DFT (r2SCAN) gives the neutral Va_Si defect in MgRh2Si (Cmcm) (supercell size: 24 atoms) a near-Fermi-level density of states (DOS, window half-width ≈ 0.4 eV) of 0.558 states/eV per atom.